Relaxed structures from a DFT study of these cases:
- an N dangling bond (backed by three Ga) with added F near the interface of Si3N4 on the polar faces of GaN
- an N dangling bond (backed by three Ga) near the interface of Si3N4 on the polar faces of GaN

They can include metastable forms and reference structures, such as a clean host or a free molecule. Learned potentials proposed many of the starting structures, and made any amorphous part.

A periodic cell (FGa75H20N146Si50, net moment 2 μB), relaxed in r2SCAN:
292
Lattice="11.4786 0 0 -0.4415 11.4701 0 -0.2932 -0.2245 23.9293" pbc="T T T"
N 10.147 1.261 0.367
N 0.04 6.617 0.532
N 7.43 10.294 0.59
N 9.185 4.388 0.699
N 10.55 9.614 0.728
N 1.686 0.422 0.827
N 6.997 1.927 0.77
N 6.141 4.947 0.782
N 2.156 8.836 0.831
N 4.251 11.069 0.809
N 3.848 2.7 0.86
N 0.805 3.58 0.858
N 3.069 5.758 0.879
N 5.25 8.045 0.889
N 8.322 7.304 0.951
Ga 8.736 2.473 1.228
Ga 9.189 10.947 1.165
Ga 6.57 0.175 1.291
Ga 0.399 1.673 1.322
Ga 10.148 7.82 1.334
Ga 5.702 3.126 1.414
Ga 10.958 4.856 1.426
Ga 4.763 6.234 1.431
Ga 1.791 7.008 1.37
Ga 0.842 10.175 1.387
Ga 3.363 0.897 1.48
Ga 2.61 4.074 1.503
Ga 7.844 5.52 1.496
Ga 7.005 8.62 1.472
Ga 3.907 9.305 1.5
N 8.796 2.491 3.246
N 9.205 10.921 3.19
N 6.55 0.15 3.292
N 0.355 1.73 3.311
N 10.968 4.82 3.343
N 10.111 7.836 3.292
N 3.473 0.935 3.418
N 5.66 3.233 3.369
N 2.579 3.989 3.434
N 7.875 5.528 3.403
N 4.822 6.294 3.395
N 1.693 7.074 3.353
N 7.006 8.609 3.391
N 3.906 9.339 3.413
N 0.814 10.113 3.353
Ga 10.087 1.21 3.944
Ga 7.017 1.95 3.915
Ga 10.518 9.644 3.937
Ga 1.677 0.441 3.986
Ga 3.909 2.717 4.041
Ga 0.803 3.493 3.997
Ga 9.214 4.244 3.986
Ga 6.103 5.002 4.031
Ga 3.028 5.798 3.997
Ga -0.052 6.591 4.017
Ga 8.348 7.331 3.99
Ga 5.243 8.07 4.039
Ga 2.118 8.848 4.023
Ga 7.462 10.411 3.959
Ga 4.364 11.138 4.018
N 10.092 1.207 5.921
N 7.008 1.964 5.9
N 9.216 4.26 5.934
N 8.34 7.338 5.935
N 10.522 9.642 5.906
N 7.456 10.402 5.92
N 1.686 0.448 5.956
N 3.905 2.732 5.986
N 0.808 3.499 5.953
N 6.115 5.016 5.968
N 3.022 5.798 5.957
N -0.068 6.575 5.962
N 5.234 8.085 5.976
N 2.128 8.867 5.968
N 4.352 11.149 5.971
Ga 6.564 0.193 6.585
Ga 3.451 0.949 6.612
Ga 0.373 1.72 6.615
Ga 8.761 2.473 6.569
Ga 5.681 3.224 6.59
Ga 2.577 4.013 6.604
Ga 10.979 4.779 6.593
Ga 7.886 5.545 6.558
Ga 4.788 6.291 6.601
Ga 1.711 7.078 6.599
Ga 10.098 7.874 6.588
Ga 7.007 8.619 6.566
Ga 3.9 9.363 6.599
Ga 0.802 10.142 6.61
Ga 9.212 10.902 6.593
N 6.549 0.187 8.549
N 8.758 2.49 8.527
N 5.671 3.229 8.544
N 10.992 4.787 8.545
N 7.88 5.563 8.498
N 4.79 6.285 8.549
N 1.716 7.084 8.54
N 10.106 7.902 8.541
N 6.997 8.625 8.512
N 3.893 9.353 8.543
N 3.447 0.958 8.57
N 0.385 1.723 8.591
N 2.578 4.014 8.562
N 0.812 10.142 8.584
N 9.212 10.905 8.558
Ga 9.203 4.295 9.128
Ga -0.057 6.6 9.141
Ga 8.333 7.352 9.121
Ga 5.235 8.08 9.142
Ga 10.084 1.223 9.194
Ga 6.995 1.97 9.19
Ga 3.899 2.743 9.216
Ga 0.832 3.51 9.244
Ga 6.129 5.012 9.161
Ga 3.014 5.796 9.206
Ga 2.134 8.858 9.221
Ga 7.443 10.394 9.188
Ga 4.321 11.136 9.176
Ga 1.705 0.437 9.277
Ga 10.542 9.676 9.28
N 8.342 7.379 11.038
N 10.06 1.244 11.137
N 9.195 4.342 11.055
N 6.14 4.985 11.116
N -0.063 6.639 11.062
N 5.246 8.048 11.08
N 4.281 11.094 11.115
N 6.993 1.958 11.159
N 3.895 2.755 11.173
N 0.827 3.529 11.243
N 3.006 5.804 11.153
N 2.145 8.836 11.182
N 7.428 10.395 11.158
N 1.713 0.427 11.258
N 10.55 9.743 11.316
Ga 6.476 0.154 11.732
Ga 8.772 2.566 11.706
Ga 10.959 4.87 11.658
Ga 7.869 5.627 11.727
Ga 4.798 6.255 11.72
Ga 10.086 7.9 11.742
Ga 6.997 8.589 11.712
Ga 5.666 3.214 11.78
Ga 1.674 7.053 11.823
Ga 3.932 9.283 11.756
Ga 3.485 0.961 11.866
Ga 0.351 1.711 11.854
Ga 2.606 4.053 11.933
Ga 9.124 11.001 11.873
Ga 0.925 10.107 12.014
H 3.729 1.102 13.445
H 0.212 1.52 13.392
N 6.107 -0.005 13.568
N 8.938 2.957 13.56
N 10.792 5.21 13.592
N 8.081 5.791 13.647
N 5.019 6.114 13.619
N 9.99 7.834 13.644
N 6.982 8.3 13.607
N 1.4 7.133 13.746
N 2.958 4.281 13.809
N 4.056 8.69 13.754
N 9.024 -0.007 13.948
N 5.581 3.131 13.872
H -0.015 4.547 14.011
N 1.549 9.819 13.972
H 6.556 3.377 14.087
Si 9.148 4.582 14.089
H 4.258 9.63 14.133
Si 8.395 7.438 14.174
Si 5.498 7.625 14.218
Si -0.221 6.849 14.273
Si 4.566 4.652 14.365
H 0.455 2.664 14.467
Si 2.378 8.345 14.491
H 9.324 10.97 14.497
Si 5.609 1.326 14.604
Si 6.962 11.167 14.647
Si 8.836 1.717 14.723
N 0.556 3.411 15.159
N 7.261 1.373 15.302
Si 2.18 3.912 15.279
Si 0.874 10.597 15.27
N 1.51 0.805 15.523
N 10.653 10.645 15.712
N 9.211 4.34 15.756
N 4.662 0.454 15.929
N 10.104 1.846 15.91
N 3.368 2.735 15.858
N 5.699 7.671 15.932
N 8.463 7.882 15.889
N -0.386 6.811 16.026
N 6.597 10.19 15.978
N 4.721 4.822 16.098
Si 10.618 3.467 16.182
N 2.802 8.057 16.18
Si -0.113 0.807 16.307
Si 3.018 1.171 16.288
H 9.067 5.142 16.353
N 1.959 5.263 16.416
Si 7.038 8.61 16.512
Si 9.81 7.609 16.917
Si 4.37 7.937 16.917
N 1.272 10.028 16.91
Si 4.55 3.326 16.99
Si 5.281 10.867 16.975
H 6.442 2.043 17.105
Si 3.461 5.386 17.213
Si 0.501 5.771 17.166
Si -0.373 10.208 17.338
N 11.083 4.228 17.618
Si 2.504 9.182 17.612
N 4.239 9.581 17.558
N 5.694 2.335 17.741
H 6.835 5.989 17.712
N 2.592 1.346 17.937
N -0.146 0.329 18.035
N 10.289 8.928 17.99
N 9.403 6.454 18.104
N 4.07 6.696 18.106
N 3.512 3.993 18.209
N 7.062 8.777 18.238
N 6.842 0.087 18.28
H 2.028 0.616 18.345
N 0.58 6.777 18.602
Si 7.915 5.945 18.709
Si 2.686 2.723 18.944
Si 10.069 3.9 19.042
H 8.653 2.192 19.064
N 9.664 2.23 19.097
Si 7.335 10.345 19.082
Si 5.898 1.27 19.202
N 8.352 4.412 19.318
N 2.081 8.875 19.339
Si 10.352 0.706 19.447
Si 10.547 6.546 19.408
N 8.966 10.701 19.56
Si 10.054 9.32 19.688
Si 4.256 6.276 19.831
Si 6.476 8.092 19.781
Si 1.597 7.294 19.934
N 4.992 -0.1 20.031
N 1.324 3.055 19.973
N 3.833 2.265 20.122
N 10.927 4.998 20.087
N 5.398 4.904 20.184
N 7.44 6.742 20.178
N 2.548 5.878 20.251
N 4.857 7.89 20.314
N 6.384 2.517 20.364
Si 7.098 4.081 20.434
N 9.792 7.795 20.382
N 2.126 0.332 20.512
N 6.669 9.636 20.532
Si 1.142 4.684 20.601
N -0.072 9.902 20.633
Si 1.673 10.076 20.592
Si 3.765 0.714 20.825
Si 4.886 3.367 20.765
Si 4.787 9.692 20.863
Si 1.143 1.631 21.065
N 11.005 1.004 21.155
H -0.424 10.718 21.153
Si 8.601 7.135 21.429
N 0.672 7.395 21.533
H 0.138 8.264 21.501
N 3.047 9.855 21.696
N 8.304 1.314 21.764
N 7.389 4.332 22.179
N 0.874 4.901 22.32
H 7.495 1.432 22.38
N 4.533 3.61 22.432
N 9.573 6 22.366
N 7.647 8.14 22.433
F 8.398 10.602 22.385
N 4.045 0.911 22.504
Si 9.863 1.521 22.464
N 1.71 2.337 22.545
N 5.358 10.044 22.507
N 10.27 3.2 22.562
H 5.471 6.094 22.588
Si -0.129 6.254 22.64
Si 7.035 9.743 22.681
Si 8.998 4.406 22.868
Si 5.794 4.706 22.963
Si 3.897 10.778 22.998
Si 3.439 2.394 23.07
Si 0.483 3.443 23.068
H 10.319 9.392 23.638
H 1.925 8.611 23.738
H 4.95 7.853 23.798
H 7.912 7.114 23.859

A periodic cell (FGa75H20N146Si50, charge -2), relaxed in r2SCAN:
292
Lattice="11.4786 0 0 -0.4415 11.4701 0 -0.2932 -0.2245 23.9293" pbc="T T T"
N 10.156 1.288 0.322
N 0.073 6.644 0.568
N 7.419 10.326 0.606
N 10.563 9.637 0.741
N 1.702 0.449 0.839
N 7.024 1.947 0.822
N 3.903 2.728 0.844
N 9.259 4.411 0.772
N 6.186 4.964 0.778
N 2.179 8.859 0.836
N 4.261 11.093 0.8
N 0.867 3.606 0.888
N 3.105 5.782 0.917
N 5.279 8.068 0.899
N 8.349 7.328 0.993
Ga 9.172 10.962 1.122
Ga 8.763 2.498 1.208
Ga 6.593 0.185 1.27
Ga 0.409 1.701 1.297
Ga 10.153 7.839 1.348
Ga 5.742 3.162 1.412
Ga 4.818 6.25 1.408
Ga 1.82 7.032 1.377
Ga 0.854 10.196 1.374
Ga 3.392 0.929 1.453
Ga 2.666 4.085 1.508
Ga 11.02 4.886 1.459
Ga 7.88 5.562 1.49
Ga 7.044 8.652 1.469
Ga 3.936 9.329 1.492
N 9.219 10.939 3.192
N 6.559 0.168 3.304
N 0.367 1.749 3.306
N 8.819 2.507 3.255
N 10.138 7.855 3.322
N 3.488 0.956 3.41
N 5.678 3.255 3.382
N 2.606 4.002 3.447
N 11.001 4.838 3.377
N 7.897 5.541 3.417
N 4.849 6.312 3.397
N 1.715 7.092 3.369
N 7.019 8.629 3.411
N 3.92 9.357 3.414
N 0.828 10.131 3.353
Ga 10.1 1.222 3.937
Ga 7.035 1.964 3.895
Ga 10.529 9.666 3.932
Ga 1.692 0.46 3.964
Ga 3.933 2.73 4.04
Ga 0.827 3.505 3.997
Ga 9.234 4.259 3.982
Ga 6.127 5.02 4.03
Ga 3.056 5.815 3.986
Ga -0.031 6.613 4.03
Ga 8.363 7.348 3.98
Ga 5.261 8.088 4.033
Ga 2.134 8.868 4.016
Ga 7.474 10.43 3.95
Ga 4.378 11.157 4.009
N 1.693 0.459 5.95
N 10.1 1.216 5.927
N 7.016 1.974 5.901
N 9.226 4.27 5.942
N 8.347 7.348 5.942
N 10.528 9.655 5.913
N 7.464 10.414 5.927
N 3.915 2.741 5.992
N 0.819 3.508 5.96
N 6.123 5.027 5.976
N 3.031 5.809 5.959
N -0.06 6.586 5.979
N 5.239 8.096 5.981
N 2.134 8.878 5.971
N 4.356 11.159 5.972
Ga 6.57 0.204 6.578
Ga 3.456 0.958 6.606
Ga 0.38 1.728 6.61
Ga 8.768 2.482 6.565
Ga 5.692 3.233 6.585
Ga 2.587 4.023 6.6
Ga 10.987 4.786 6.592
Ga 7.895 5.556 6.556
Ga 4.795 6.301 6.598
Ga 1.719 7.088 6.597
Ga 10.102 7.885 6.588
Ga 7.014 8.63 6.561
Ga 3.905 9.374 6.593
Ga 0.806 10.153 6.604
Ga 9.217 10.912 6.593
N 6.546 0.191 8.55
N 8.755 2.492 8.53
N 5.669 3.232 8.544
N 10.987 4.79 8.549
N 7.878 5.566 8.501
N 1.709 7.088 8.542
N 10.1 7.906 8.547
N 6.995 8.629 8.514
N 3.888 9.357 8.541
N 3.443 0.962 8.567
N 0.38 1.728 8.59
N 2.574 4.018 8.564
N 4.785 6.288 8.55
N 0.806 10.145 8.581
N 9.208 10.908 8.563
Ga 9.198 4.296 9.13
Ga -0.066 6.602 9.144
Ga 8.328 7.353 9.126
Ga 5.231 8.085 9.136
Ga 10.079 1.224 9.195
Ga 6.991 1.973 9.19
Ga 3.895 2.746 9.213
Ga 0.827 3.513 9.244
Ga 6.126 5.015 9.159
Ga 3.007 5.802 9.204
Ga 2.127 8.86 9.218
Ga 7.438 10.396 9.191
Ga 4.317 11.14 9.173
Ga 1.7 0.44 9.268
Ga 10.536 9.677 9.285
N 8.324 7.37 11.044
N 10.048 1.237 11.138
N 9.18 4.334 11.058
N 6.125 4.982 11.114
N -0.089 6.634 11.067
N 5.232 8.049 11.072
N 4.268 11.093 11.111
N 1.698 0.423 11.24
N 6.981 1.956 11.161
N 3.881 2.754 11.169
N 0.81 3.526 11.243
N 2.985 5.807 11.15
N 2.128 8.83 11.175
N 7.414 10.391 11.164
N 10.533 9.736 11.322
Ga 6.461 0.153 11.739
Ga 8.761 2.559 11.713
Ga 10.939 4.865 11.672
Ga 7.854 5.617 11.737
Ga 4.781 6.256 11.711
Ga 6.981 8.582 11.718
Ga 5.651 3.211 11.785
Ga 1.643 7.051 11.83
Ga 10.062 7.895 11.761
Ga 3.914 9.282 11.751
Ga 3.464 0.957 11.863
Ga 0.341 1.704 11.851
Ga 2.588 4.052 11.928
Ga 9.109 10.997 11.888
Ga 0.91 10.106 12.008
H 3.658 1.084 13.432
H 0.217 1.492 13.386
N 6.095 0.006 13.573
N 8.938 2.935 13.565
N 10.757 5.197 13.602
N 4.991 6.115 13.604
N 6.953 8.279 13.606
N 8.048 5.754 13.659
N 1.337 7.137 13.749
N 9.936 7.816 13.658
N 4.023 8.691 13.73
N 2.925 4.295 13.795
N 9.009 -0.021 13.95
N 5.561 3.131 13.874
N 1.518 9.824 13.934
H -0.047 4.534 14.026
H 6.531 3.391 14.091
Si 9.126 4.556 14.113
H 4.217 9.625 14.127
Si 8.347 7.404 14.198
Si 5.46 7.624 14.217
Si -0.279 6.837 14.305
Si 4.529 4.661 14.358
H 0.441 2.63 14.477
Si 2.336 8.348 14.471
H 9.313 10.953 14.506
Si 5.609 1.329 14.627
Si 8.838 1.7 14.736
Si 6.946 11.155 14.657
N 0.531 3.398 15.144
Si 0.829 10.566 15.249
N 7.26 1.365 15.312
Si 2.147 3.922 15.271
N 1.484 0.764 15.539
N 10.601 10.615 15.665
N 3.335 2.731 15.817
N 9.19 4.287 15.776
N 4.641 0.458 15.914
N 10.105 1.816 15.93
N 5.645 7.668 15.924
N 8.383 7.798 15.915
N 10.988 6.759 16.049
N 6.574 10.168 15.975
N 4.673 4.841 16.078
N 2.761 8.064 16.129
Si 10.622 3.444 16.205
Si -0.132 0.748 16.334
Si 2.991 1.175 16.283
H 8.977 5.039 16.419
N 1.913 5.291 16.38
Si 6.988 8.579 16.539
Si 4.308 7.948 16.892
N 1.182 9.925 16.853
Si 4.502 3.345 16.963
Si 9.671 7.467 17.001
Si 5.254 10.863 16.975
H 6.41 2.07 17.096
Si 3.408 5.41 17.201
Si 0.463 5.779 17.174
Si -0.462 10.092 17.282
N 4.176 9.596 17.515
N -0.37 4.222 17.621
Si 2.45 9.172 17.598
N 5.638 2.345 17.704
N 2.556 1.356 17.93
N -0.153 0.199 18.018
H 6.792 5.564 17.964
N 10.155 8.864 17.973
N 3.439 3.995 18.145
N 3.949 6.752 18.074
N 9.259 6.298 18.202
N 6.788 0.088 18.265
H 1.981 0.63 18.331
N 7.011 8.756 18.251
H 8.978 2.118 18.459
N 0.47 6.831 18.576
N 9.85 2.171 18.982
Si 2.708 2.73 18.955
Si 7.822 5.651 19.01
Si 10.188 3.862 19.101
Si 7.28 10.333 19.086
Si 5.791 1.274 19.178
N 2.022 8.913 19.321
Si 10.471 6.508 19.431
Si 10.404 0.646 19.454
N 8.514 4.195 19.621
N 8.932 10.696 19.571
Si 10.003 9.296 19.687
Si 4.132 6.348 19.823
Si 6.467 8.055 19.827
Si 1.475 7.358 19.922
N 4.942 -0.14 20.006
N 3.947 2.285 20.05
N 1.388 3.095 20.014
N 11.012 5 20.108
N 5.128 5.071 20.138
N 2.43 5.971 20.211
N 6.353 2.476 20.318
N 7.41 6.714 20.299
N 4.801 7.945 20.275
N 9.769 7.781 20.393
N 2.149 0.377 20.513
N 6.648 9.638 20.539
Si 1.198 4.742 20.629
N -0.1 9.937 20.591
Si 1.656 10.117 20.593
Si 4.991 3.525 20.652
Si 3.794 0.759 20.812
Si 4.757 9.679 20.847
Si 7.769 3.172 20.861
N 11.063 1.04 21.148
Si 1.193 1.675 21.087
H -0.464 10.714 21.157
Si 8.581 7.188 21.523
H 0.066 8.308 21.547
N 8.482 1.759 21.571
N 0.634 7.465 21.566
H 7.724 1.122 21.749
N 2.995 9.853 21.714
N 7.498 4.187 22.295
F 8.189 10.834 22.347
Si 9.925 1.602 22.42
N 4.655 3.607 22.391
N 0.949 4.966 22.357
N 9.616 6.008 22.401
N 4.084 0.918 22.491
N 5.328 9.987 22.505
N 1.785 2.382 22.56
N 10.381 3.255 22.616
H 5.668 6.098 22.58
N 7.852 8.223 22.582
Si 7.038 9.689 22.57
Si -0.115 6.285 22.659
Si 5.908 4.689 22.927
Si 3.544 2.435 23.038
Si 9.086 4.445 22.951
Si 3.896 10.769 22.978
Si 0.575 3.499 23.095
H 10.291 9.365 23.65
H 1.946 8.632 23.742
H 4.994 7.897 23.808
H 7.972 7.365 23.869

A periodic cell (FGa75H20N146Si50, charge -1, net moment 1 μB), relaxed in r2SCAN:
292
Lattice="11.4786 0 0 -0.4415 11.4701 0 -0.2932 -0.2245 23.9293" pbc="T T T"
N 10.189 1.257 0.387
N 7.518 10.347 0.485
N 0.068 6.628 0.554
N 9.2 4.421 0.696
N 1.711 0.44 0.828
N 7.028 1.965 0.764
N 3.851 2.725 0.846
N 0.787 3.585 0.845
N 6.151 4.977 0.777
N 2.184 8.859 0.825
N 10.591 9.623 0.761
N 4.289 11.111 0.799
N 3.08 5.779 0.872
N 8.363 7.325 0.923
N 5.254 8.077 0.889
Ga 6.634 0.185 1.214
Ga 8.764 2.507 1.219
Ga 9.223 10.942 1.173
Ga 0.429 1.687 1.336
Ga 10.179 7.838 1.347
Ga 5.711 3.152 1.39
Ga 10.969 4.884 1.425
Ga 4.775 6.264 1.42
Ga 1.813 7.035 1.368
Ga 7.04 8.666 1.361
Ga 0.868 10.19 1.376
Ga 3.392 0.919 1.468
Ga 2.606 4.095 1.478
Ga 7.856 5.553 1.485
Ga 3.931 9.344 1.483
N 8.815 2.508 3.236
N 9.224 10.934 3.193
N 6.576 0.164 3.252
N 0.372 1.741 3.316
N 10.981 4.834 3.343
N 10.127 7.847 3.301
N 7.027 8.629 3.324
N 3.488 0.952 3.409
N 5.672 3.245 3.351
N 2.585 4.005 3.416
N 7.886 5.546 3.393
N 4.833 6.31 3.386
N 1.708 7.092 3.352
N 3.921 9.361 3.4
N 0.833 10.128 3.35
Ga 10.099 1.222 3.939
Ga 7.03 1.957 3.887
Ga 10.536 9.657 3.932
Ga 7.473 10.418 3.931
Ga 1.696 0.451 3.98
Ga 3.918 2.734 4.024
Ga 0.814 3.507 3.992
Ga 9.224 4.262 3.976
Ga 6.114 5.015 4.013
Ga 3.04 5.812 3.984
Ga -0.038 6.605 4.015
Ga 8.352 7.355 3.967
Ga 5.269 8.092 4.001
Ga 2.137 8.866 4.014
Ga 4.39 11.158 3.992
N 10.098 1.213 5.914
N 7.013 1.97 5.879
N 0.815 3.506 5.947
N 9.22 4.268 5.925
N 3.027 5.805 5.946
N 8.341 7.349 5.919
N 5.243 8.095 5.949
N 10.53 9.65 5.901
N 7.462 10.408 5.901
N 1.694 0.455 5.95
N 3.91 2.741 5.971
N 6.119 5.023 5.952
N -0.062 6.582 5.959
N 2.136 8.875 5.961
N 4.362 11.159 5.952
Ga 7.888 5.555 6.542
Ga 6.572 0.199 6.57
Ga 3.46 0.956 6.6
Ga 0.379 1.725 6.608
Ga 8.764 2.478 6.555
Ga 5.688 3.229 6.573
Ga 2.584 4.02 6.595
Ga 10.984 4.785 6.584
Ga 4.794 6.302 6.58
Ga 1.717 7.087 6.591
Ga 10.1 7.881 6.577
Ga 7.01 8.629 6.554
Ga 3.909 9.373 6.581
Ga 0.808 10.148 6.604
Ga 9.215 10.907 6.583
N 6.548 0.187 8.536
N 8.755 2.485 8.513
N 5.67 3.228 8.527
N 10.99 4.787 8.534
N 7.876 5.563 8.481
N 4.786 6.288 8.529
N 1.714 7.086 8.532
N 10.101 7.903 8.53
N 6.992 8.628 8.5
N 3.89 9.356 8.527
N 9.208 10.903 8.549
N 3.447 0.957 8.559
N 0.383 1.723 8.581
N 2.578 4.014 8.552
N 0.807 10.142 8.575
Ga 9.199 4.291 9.11
Ga 6.122 5.012 9.144
Ga -0.062 6.601 9.131
Ga 8.327 7.352 9.108
Ga 5.227 8.081 9.13
Ga 10.081 1.219 9.188
Ga 6.992 1.968 9.181
Ga 3.898 2.741 9.207
Ga 0.832 3.508 9.234
Ga 3.012 5.798 9.197
Ga 2.13 8.861 9.216
Ga 7.44 10.395 9.186
Ga 4.321 11.135 9.171
Ga 1.703 0.435 9.268
Ga 10.537 9.676 9.28
N 9.185 4.325 11.031
N -0.078 6.634 11.049
N 8.323 7.37 11.021
N 10.053 1.232 11.129
N 6.984 1.95 11.149
N 6.122 4.978 11.097
N 2.995 5.801 11.142
N 5.224 8.044 11.064
N 4.274 11.088 11.11
N 1.702 0.417 11.242
N 3.889 2.747 11.161
N 0.823 3.521 11.228
N 2.129 8.835 11.174
N 7.416 10.39 11.156
N 10.536 9.735 11.314
Ga 10.947 4.859 11.639
Ga 6.466 0.15 11.74
Ga 8.765 2.554 11.699
Ga 7.858 5.61 11.699
Ga 4.787 6.251 11.715
Ga 10.065 7.891 11.739
Ga 6.976 8.579 11.702
Ga 0.345 1.703 11.846
Ga 5.658 3.206 11.774
Ga 1.658 7.051 11.816
Ga 3.914 9.278 11.755
Ga 3.47 0.953 11.863
Ga 2.601 4.046 11.923
Ga 9.112 10.993 11.889
Ga 0.909 10.102 12.025
H 3.672 1.08 13.434
H 0.218 1.508 13.383
N 8.932 2.933 13.55
N 6.107 0.006 13.579
N 10.77 5.184 13.559
N 8.047 5.744 13.608
N 4.995 6.112 13.614
N 9.941 7.797 13.632
N 6.938 8.275 13.583
N 1.368 7.132 13.73
N 4.014 8.69 13.748
N 2.965 4.257 13.794
N 5.587 3.124 13.869
N 9.019 -0.017 13.954
H -0.035 4.525 13.989
N 1.506 9.823 13.978
H 6.562 3.375 14.074
Si 9.132 4.56 14.074
H 4.217 9.625 14.136
Si 8.336 7.388 14.151
Si 5.454 7.628 14.222
Si -0.255 6.821 14.255
Si 4.566 4.644 14.363
H 0.452 2.651 14.468
Si 2.329 8.351 14.497
H 9.337 10.974 14.521
Si 5.628 1.329 14.631
Si 8.845 1.706 14.729
Si 6.961 11.156 14.663
N 0.554 3.415 15.14
N 7.271 1.367 15.325
Si 2.182 3.901 15.264
Si 0.83 10.598 15.289
N 1.513 0.802 15.546
N 9.199 4.33 15.742
N 10.612 10.695 15.663
N 8.357 7.755 15.85
N 4.671 0.462 15.949
N 10.103 1.858 15.924
N 3.378 2.732 15.857
N 5.628 7.694 15.934
N -0.424 6.737 15.979
N 6.586 10.17 15.985
N 4.733 4.821 16.094
Si 10.62 3.479 16.178
N 2.749 8.084 16.186
Si -0.12 0.801 16.328
Si 3.015 1.173 16.302
H 9.034 5.125 16.347
N 1.976 5.262 16.375
Si 7.01 8.574 16.522
Si 9.752 7.585 16.846
Si 4.307 7.971 16.928
N 1.17 10.013 16.924
Si 4.552 3.333 16.995
Si 5.275 10.854 16.995
H 6.444 2.055 17.108
Si 0.516 5.774 17.122
Si 3.461 5.397 17.197
Si -0.527 10.132 17.32
N -0.381 4.23 17.609
Si 2.413 9.209 17.646
N 4.176 9.606 17.581
N 5.707 2.35 17.755
N 10.093 8.88 17.798
N 2.573 1.369 17.945
H 6.79 6.093 17.948
N -0.219 0.286 18.031
N 9.396 6.411 18.073
N 4.036 6.712 18.104
N 3.511 4.01 18.2
N 6.887 0.086 18.282
N 7.027 8.779 18.251
H 2.017 0.632 18.354
N 0.667 6.815 18.52
H 8.816 2.204 18.618
Si 7.956 6.021 18.843
Si 2.673 2.754 18.942
Si 10.091 3.969 19.063
Si 7.379 10.331 19.082
Si 5.928 1.264 19.191
N 9.681 2.269 19.151
Si 10.606 6.679 19.269
N 8.361 4.446 19.369
N 1.968 8.938 19.414
Si 10.367 0.725 19.455
N 8.973 10.755 19.74
Si 4.26 6.286 19.828
Si 6.49 8.118 19.823
N 4.967 -0.058 19.979
N 1.304 3.081 19.965
N 10.96 5.111 20.042
Si 1.595 7.308 19.96
N 3.81 2.312 20.132
N 5.433 4.9 20.177
N 2.557 5.881 20.259
N 7.566 6.889 20.324
N 4.862 7.9 20.312
N 10.039 7.87 20.313
N 6.417 2.468 20.414
N 2.099 0.347 20.491
Si 7.121 4.053 20.454
N 6.661 9.684 20.537
Si 1.127 4.716 20.591
Si 9.838 9.514 20.73
Si 1.647 10.1 20.723
Si 3.743 0.743 20.794
Si 4.901 3.369 20.773
Si 4.787 9.766 20.861
Si 1.138 1.663 21.049
N 11 1.048 21.154
N -0.026 9.946 21.278
Si 8.843 7.357 21.429
N 0.788 7.373 21.626
H 0.334 8.288 21.698
N 3.078 9.902 21.72
H 7.585 1.054 21.803
H -0.139 10.788 21.838
N 8.763 9.048 22.049
N 8.387 0.494 22.128
N 7.38 4.326 22.194
N 0.818 4.862 22.314
N 4.53 3.634 22.432
N 9.587 6.06 22.391
N 4.016 0.954 22.477
Si 9.862 1.416 22.496
N 1.683 2.339 22.545
N 10.17 3.145 22.538
Si 7.102 9.757 22.468
N 5.404 10.219 22.453
H 5.447 6.101 22.574
Si -0.103 6.26 22.661
F 6.687 8.103 22.728
Si 8.984 4.443 22.854
Si 5.791 4.729 22.955
Si 3.945 10.845 22.985
Si 3.421 2.426 23.053
Si 0.422 3.411 23.052
H 1.947 8.625 23.732
H 10.27 9.352 23.666
H 8.04 7.074 23.839
H 4.955 7.875 23.798
